monoclinic Ba8Zn4N4SbAs2P (Cm, #8) was studied in PET-OMat-S (machine-learned potential), where its polycrystalline transverse sound velocity equals 2.093 km s⁻¹ and its Debye temperature Θ_D from the average sound velocity equals 229.8 K.
Within PET-OMat-S (machine-learned potential), orthorhombic Ba5Sr3Ca2Zn2 (Imm2, #44) is found to have a polycrystalline transverse sound velocity of 1.509 km s⁻¹ and a Debye temperature Θ_D from the average sound velocity of 137.3 K.
tetragonal Ni6AgBi (P4/mmm, #123) was studied in r2SCAN meta-GGA, where its polycrystalline transverse sound velocity equals 2.363 km s⁻¹ and its Debye temperature Θ_D from the average sound velocity equals 336.6 K.
Within SevenNet-l3i5 (machine-learned potential), orthorhombic CsRb3Br4F4 (Amm2, #38) is found to have a polycrystalline transverse sound velocity of 1.342 km s⁻¹ and a Debye temperature Θ_D from the average sound velocity of 144.5 K.
orthorhombic Sc2NiPtPd2ZnCd (I212121, #24) was studied in MACE-MPA-0 (machine-learned potential), where its polycrystalline transverse sound velocity equals 2.064 km s⁻¹ and its Debye temperature Θ_D from the average sound velocity equals 272.0 K.
Within SevenNet-0 (machine-learned potential), rhombohedral BaSb2AlGaO7 (R3, #146) is found to have a polycrystalline transverse sound velocity of 2.004 km s⁻¹ and a Debye temperature Θ_D from the average sound velocity of 254.8 K.
Within DFT (PBEsol), tetragonal BaMnIrAs2 (I-4m2, #119) (remark: not the ground state) is found to have a polycrystalline transverse sound velocity of 2.147 km s⁻¹ and a Debye temperature Θ_D from the average sound velocity of 261.3 K.
Within MACE-MPA-0+D3(BJ) (machine-learned potential), monoclinic Au4In4TeSe7 (Pm, #6) is found to have a polycrystalline transverse sound velocity of 1.107 km s⁻¹ and a Debye temperature Θ_D from the average sound velocity of 120.9 K.